DFT results

| Formula | Space group | System | Functional | Result |
|---|---|---|---|---|
| cubic HgIn$_2$O$_4$ (mercury indium oxide) | Fd$\bar{3}$m, no. 227 | - | r²SCAN | G 41 GPa; tensile modulus 112 GPa |
| ZrTi2O6 | P1 | - | HSE | E$_f$ -3.3 eV per atom |
| triclinic CaHf$_{15}$O$_{31}$ (calcium hafnium oxide) | P1, no. 1 | - | HSE | computed band gap including spin-orbit coupling 4.67 eV |
| hexagonal Y$_3$NiAl$_3$Ge$_2$ (yttrium nickel aluminum germanide) | P$\bar{6}$2m, no. 189 | - | r²SCAN | G 63 GPa; tensile modulus 153 GPa |
| orthorhombic intermetallic Sc$_6$Ir$_5$Zn | Immm, no. 71 | - | r²SCAN | bulk modulus B$_0$ 160 GPa |
| Sc16Cu32Ga15As | Im-3m | - | GGA-PBEsol | E$_f$ -0.4 eV per atom |
| triclinic Mg$_4$TiN$_4$ (magnesium titanium nitride) | P$\bar{1}$, no. 2 | (10$\bar{1}$) surface plane | G0W0 from r²SCAN, with the vacuum from r²SCAN | one-shot GW electron affinity at the most stable facet 2.18 eV; E$_{vac}$ − E$_{VBM}$ (G0W0, lowest-energy surface) 5.20 eV |
| orthorhombic LiH$_2$SeI | Pmma, no. 51 | - | HSE | computed minimum direct band gap 4.57 eV |
| tetragonal WSi (tungsten silicide) | P4/nmm, no. 129 | (110) surface plane, slab: large | BEEF-vdW, on RPBE's structures | BEEF-vdW-computed energy of adsorption for CO -1.65 eV |
| tetragonal lanthanum orthovanadate | I4$_1$/a, no. 88 | - | HSE06 (on a learned potential's structures, which DFT didn't relax again where its forces were small, with any size correction from that potential's own relaxations, and in HSE06's lattice) | copper interstitial migration energy along the most favorable pathway (HSE06) 0.979 eV |
| orthorhombic RbEr$_2$Cu$_3$Se$_5$ (rubidium erbium copper selenide) | Cmcm, no. 63 | (130) surface plane | r²SCAN | surface energy γ 0.4 J/m2 |
| zinc orthosilicate-III | - | - | r²SCAN, Reuss's bound at 300 K | B$_R$ (300 K, r2SCAN) 87.9 GPa |
| CdAsP | Pna21 | carriers: holes | HSE06 with spin-orbit coupling where it matters, averaged at 300 K, over all directions | HSE06 mean hole effective mass m$_h$* 0.76 m_e |
| tetragonal intermetallic Pr$_2$Pd$_2$Ag | P4/mbm, no. 127 | - | r²SCAN | G 22 GPa; tensile modulus 60 GPa |
| triclinic Ti$_3$MgLa$_2$Sr$_2$O$_{12}$ | P1, no. 1 | - | HSE | V/N 12 Å³ per atom |
| rhombohedral Rb$_2$Sn$_2$O$_3$ (rubidium tin oxide) | R$\bar{3}$m, no. 166 | - | r²SCAN+rVV10 | net spin moment 0.0 μB/atom |
| tetragonal intermetallic ZrTaZn$_6$ | P4/mmm, no. 123 | - | r²SCAN | E$_f$ -0.2 eV per atom |
| zinc-blende GaAs | F-43m | (110) surface | the study of adsorption in HSE06+D4 (starting from r²SCAN's structures) | CO adsorption energy (HSE06+D4) -0.43 eV |
| monoclinic Ca$_7$Sc$_{16}$SnSe$_{32}$ (calcium scandium tin selenide) | C2/m, no. 12 | - | HSEsol | computed energy gap 1.5 eV |
| LaMg4Rh2 | P42/mnm | - | r²SCAN | V/N 20 Å³ per atom |
| tetragonal GaV$_2$O$_4$ (gallium vanadium oxide) | I4$_1$/amd, no. 141 | - | r²SCAN | elongation of the Wulff shape 1; Wulff shape flatness 1.02; ⟨γ⟩_Wulff 1.364 J/m2; energy of formation for a particle 5 nanometres in size -2.304 eV per atom |
| NaLaScNbO6 | C2/m | - | HSE | E$_f$ -3.2 eV per atom |
| Ca2Zn2Te | R-3m | no spin | r²SCAN | mass density 4.35 g cm⁻³; energy of cohesion 2.73 eV per atom; D(E$_F$) 0.421 per eV per atom |
| tetragonal intermetallic Ti$_2$Cu | I4/mmm, no. 139 | - | r²SCAN | V/N 15 Å³ per atom |